* beta-SeCl4: r2SCAN+D3 ΔEf -0.50 eV atom⁻¹ [experiment: formation enthalpy -183.3 kJ/mol (298 K)]
* Co2SiO4 (space group #62): revTPSS ΔEf -1.60 eV atom⁻¹ [experiment: formation enthalpy -1412 kJ/mol (olivine, 298.15 K)]